First-principles data

HSE06 gives In at the Si position (In_Si) in trigonal Sc3Zn4Si2 (P31m) (sublattice concentration 1/6) a mean density of states in a window of roughly ±0.4 eV centred on EF of 0.255 states/eV per atom. PBEsol predicts that orthorhombic TiIrRhAl (Imm2) has a mean density of states in a window of roughly ±0.4 eV centred on EF of 0.343 states/eV per atom, a Hill shear modulus of 115.2 GPa, a VRH Young's modulus of 296.9 GPa, a Poisson's ratio (Voigt–Reuss–Hill average) of 0.288, an aggregate compressional wave velocity VP of 5.933 km s⁻¹ and an isotropic aggregate VS of 3.237 km s⁻¹.